First-principles data

Task: estimate the GGA-PBE result for AgInB2C2 (P-3m1).
Answer: density of states within about 0.2 eV of the Fermi energy 0.185 states/eV per atom

Task: estimate the GGA-PBE result for TiSiTaC3 (C222).
Answer: density ρ 6.393 g/cm3, mean NN distance 1.973 Å, unit-cell parameter a 4.713 Å, b-axis length 13.62 Å and lattice constant c 4.741 Å